Calculated properties

## monoclinic ZrO2 [P21/c], Al on Zr's site next to Y on Zr's site, charge -1, spin 1/2, about C1 symmetry, nucleus: Zr with 7 O at 2.08 to 2.22 Å, 3.2 Å from the atom with the most spin
DD-PBE0 on HSE06 geometries results
remark: this charge is never the stable one
⁹¹Zr quadrupole coupling constant C<sub>Q</sub>: -22.3 MHz
net unpaired spin inside the atomic Voronoi polyhedron: -0.005 electrons